## Ag2HgSiSe2S2 (space group C2)
DFT-HSE06 results
calculated least direct gap: 1.37 eV
density: 5.72 g/cm³
energy above competing phases: 37 meV/atom